First-principles data

Formula  Symmetry  System  Theory  Computed offset of the absorption edge above Eg [eV]  Index of refraction n for 589 nm light  Birefringence at 589 nm
BaLa2ZnO5  I4/mcm  gap: HSE06, wavelength: 589, thickness: 500  an independent-particle absorption spectrum (r2SCAN, shifted to HSE06's gap)  0.71  2.07  0.018